Computed values

RPA@r2SCAN gives Ca2Tl2S2BrCl in Pm, No. 6 an energy of mixing from CaTlSCl and CaTlSBr in the R3m structure of 2.511 meV/atom.

PET-OMat-S (machine-learned potential) gives Ca4Tl4S4BrCl3 in R3m, No. 160 (remark: doubtful: it includes the strain energy of another functional's geometry) an energy of mixing from CaTlSCl and CaTlSBr in the R3m structure of 0.126 meV/atom.